r2SCAN meta-GGA run on Y2Ni2Al (Immm) finished: ΔHf = -0.5 eV atom⁻¹
DFT-LDA run on Ni1 Pt3 Se8 (R-3m) (remark: doubtful: it includes the strain energy of another functional's geometry) finished: ΔHf = -0.3 eV atom⁻¹